In6PAs5 (P3m1), -2.4% biaxial strain in the (0001) plane by GGA-PBEsol (remark: without LO-TO splitting) -> top zone-centre optical mode 316 1/cm
Co$_{3}$NiSi$_{8}$ (I4/mmm, #139), biaxially strained by +2.25% in the (001) plane by GGA-PBE -> average DOS within approximately ±0.4 eV of the Fermi level 0.272 states/eV per atom, ΔE vs. the undeformed cell 8.051 meV per atom, half-trace of the in-plane stress tensor (compression negative) 4.507 GPa
PHF$_{2}$ (P2$_{1}$2$_{1}$2$_{1}$, #19) by rev-vdW-DF2 -> cell volume per atom 12.9 Å3/atom
ordered Zr$_{0.75}$Hf$_{0.25}$O$_{2}$ (Pmm2, #25) by GGA-PBEsol (remark: doubtful) -> m$_{h}$* (harmonic average over directions) 1.659 m₀